Calculated properties

* ZrS3 in P21/m: r²SCAN+rVV10 exfoliation energy 20.4 meV Å⁻²
* orthorhombic GeS: r²SCAN+rVV10 exfoliation energy 29.7 meV Å⁻², E$_{exf}$ (no vdW term) 12.55 meV Å⁻²
* Nb$_{3}$WSe$_{8}$ in Cm: r²SCAN+rVV10 exfoliation energy 23.6 meV Å⁻²
* NbWSe$_{4}$ in Pm: r²SCAN+rVV10 exfoliation energy 24.11 meV Å⁻²
* Ni$_{2}$Te in P$\bar{3}$m1: r²SCAN+rVV10 exfoliation energy 28.32 meV Å⁻²
* Ta$_{3}$SiTe$_{6}$ in Pnma: r²SCAN+rVV10 exfoliation energy 23.17 meV Å⁻²
* MnGe$_{2}$Se$_{4}$ in C2/m: r²SCAN+rVV10 exfoliation energy 15.9 meV Å⁻², E$_{exf}$ (no vdW term) 3.91 meV Å⁻²
* TaMoReS$_{6}$ in P1: r²SCAN+rVV10 exfoliation energy 22.4 meV Å⁻², E$_{exf}$ (no vdW term) 3.15 meV Å⁻²